Calculated properties

crystal; symmetry; system; method; remark; distance from Ge to its nearest atom (at the core, charge -1) [Å]; Löwdin charge of Ge (at the core, charge -1) [e]; distance of its best site from the core's centre (charge -1) [Å]; excess Voronoi volume of its best site in the clean core (charge -1) [%]
gallium arsenide; F-43m, cubic; Ge_As at the Ga-core Lomer edge dislocation, Burgers vector 1/2⟨110⟩, line along ⟨110⟩, glide plane (001), core structure: 5/7 ring, one defect per 16.0 Å of line; r2SCAN; the crystal between the cell's cores is strongly sheared; 2.48; -0.11; 2.7; 23.7